First-principles data

formula; symmetry; system; method; result
trigonal LaLuAg2Pb2; #156; (0001)-oriented surface; DFT-r2SCAN; non-dissociative CH4 adsorption energy with the r2SCAN functional -0.18 eV
rhombohedral MgHfN2; #166; (10-14)-oriented surface; DFT-r2SCAN; "non-dissociative CH4 adsorption energy with the r2SCAN functional -0.11 eV; DFT-r2SCAN energy of side-by-side CH4 dissociation products 0.50 eV"
Heusler Pd2HfAl; -; (110)-oriented surface; DFT-r2SCAN; "non-dissociative CH4 adsorption energy with the r2SCAN functional -0.35 eV; DFT-r2SCAN energy of side-by-side CH4 dissociation products -0.45 eV"
TbNi2As2; P4/nmm; (112) surface; DFT-r2SCAN; non-dissociative CH4 adsorption energy with the r2SCAN functional -0.29 eV
CrB-type ThIr; -; (001)-oriented surface; DFT-r2SCAN; non-dissociative CH4 adsorption energy with the r2SCAN functional -0.17 eV
LaHfN2; R-3m; (10-14) surface; DFT-r2SCAN; "non-dissociative CH4 adsorption energy with the r2SCAN functional -0.16 eV; DFT-r2SCAN energy of side-by-side CH4 dissociation products 0.07 eV"
ThPt; Cmcm; (010) surface; DFT-r2SCAN; non-dissociative CH4 adsorption energy with the r2SCAN functional -0.19 eV